According to r2SCAN+rVV10, the band of the O-H stretch of weakly hydrogen-bonded OH bonded to Si (the lower in wavenumber of 2 such; one mode per cell) at the reacting site after the step O-MoOCl3* + H2O → O-MoOCl2(OH)* + HCl (earlier: MoOCl4 binds at O-H and loses Cl as HCl) on low-cristobalite SiO2(101) (single-silanol coverage: 4.9 nm⁻²) (1.6 nm² cell) (remark: such values missed their lab check in r2SCAN+rVV10; the product may have lower forms) has a wave number (harmonic) of 3665 1/cm and a harmonic wavenumber with deuterium substituted for hydrogen of 2670 1/cm.